First-principles data

At the r²SCAN on HSE06 geometries level, Ni on Si's site in diamond cubic Si (space group Fd-3m) (charge -2, spin 1, about C3v symmetry, nucleus: Si with 4 Si at 2.36 Å, 5.9 Å from the atom with the most spin, mean of 6 alike) shows a net spin on the atom (in its Voronoi cell) of 0.028 electrons. According to DD-PBE0 on HSE06 geometries, a carbon interstitial in β-Si3N4 (charge +3, spin 1/2, about Cs symmetry, nucleus: Si with 4 N at 1.72 to 1.75 Å, 4.32 Å from the atom with the most spin) has a net spin on the atom (in its Voronoi cell) of 0.006 electrons. According to r²SCAN on HSE06 geometries, a hydrogen interstitial next to a missing silicon atom in 4H-SiC (space group No. 186) (4H polytype, charge 0, spin 3/2, on the hexagonal site of Si, about C3v symmetry, nucleus: C with 4 Si at 1.88 to 1.89 Å, 2.91 Å from the atom with the most spin, mean of 6 alike) (remark: a state with opposed spins is lower; not HSE06's ground state) has a net spin on the atom (in its Voronoi cell) of 0.047 electrons. According to DD-PBE0 on HSE06 geometries, a nickel interstitial in monoclinic HfO2 (charge +3, spin 1/2, about C1 symmetry, nucleus: Hf with 7 O at 2.02 to 2.23 Å and 1 Ni at 2.56 Å, 2.56 Å from the atom with the most spin) has a net spin on the atom (in its Voronoi cell) of -0.002 electrons. At the PBEsol on HSE06 geometries level, a boron dopant on a silicon site in α-quartz SiO2 (space group No. 154) (charge +1, spin 1, about C2 symmetry, nucleus: Si with 4 O at 1.60 to 1.63 Å, 3.87 Å from the atom with the most spin, mean of 2 alike) (remark: a lower, rearranged state exists; HSE06, which gave the structure, may spread the hole too far) shows a net spin on the atom (in its Voronoi cell) of -0.001 electrons. At the r²SCAN on HSE06 geometries level, a hydrogen interstitial next to a missing silicon atom in zinc-blende SiGe (an ordered alloy, charge -1, spin 1, about C3v symmetry, nucleus: Si with 4 Ge at 2.40 to 2.43 Å, 2.43 Å from the atom with the most spin, mean of 6 alike) shows a net spin on the atom (in its Voronoi cell) of 0.056 electrons.